Calculated properties

compound; symmetry; case; theory; surface energy γ [J/m2]
vacancy-ordered double perovskite Cs2TeBr6; Fm-3m; (111) surface, 18.8 Å film; SevenNet-0 (machine-learned potential); 0.03